Mg<sub>0.357</sub>Zn<sub>0.643</sub>V<sub>2</sub>O<sub>6</sub> (space group C2/m, no. 12), random alloy by HSE06 => energy gap to the conduction band edge at the zone-boundary point k = (0.5, 0.5, 0) 3.96 eV, separation between the VBM and the conduction-band edge close to wave vector (0.47, 0.36, 0.34) 3.96 eV, energy gap to the conduction band edge at the zone-boundary point k = (0, 0, 0.5) 4.04 eV, separation between the VBM and the conduction-band edge close to wave vector (0.83, 0, −0.24) 4.27 eV
(100)-oriented ThSe<sub>2</sub> surface (space group Pnma, no. 62), terminated by Se over Se, from the bulk band edges by HSE06 => conduction band minimum below the vacuum level 5.27 eV